Calculated properties

DFT (r2SCAN) run on RhAl (CsCl prototype), Σ5 (310)[001] symmetric tilt GB, Ag on Rh site, solute on the roomiest Rh site, 0.84 nm² of boundary per solute atom (remark: not checked against measurements) finished: solute segregation energy, referenced to a substitutional site in bulk RhAl (negative values favour segregation) = -1.09 eV